Calculated properties

According to r²SCAN, orthorhombic NbSi₂Zr (#55) has a formation energy per atom of -0.65 eV per atom.